Within r2SCAN, MgZn7O8 [Amm2] is found to have a conduction-band effective mass of 0.21 mₑ.